DFT results

Task: estimate the rev-vdW-DF2//r2SCAN+rVV10 result for the reaction MoCl5 → MoCl4* + Cl* at a full inhibitor layer of pyrrole (bound by pyrrole → C4H4N* + ½ H2; 4.6 per nm²) on clean Mo(110) (1.54 nm² supercell) (remark: not checked against measurements; the inhibitors move aside, over an unknown barrier).
Answer: E(adsorbed products) − E(separated reactants) -1.79 eV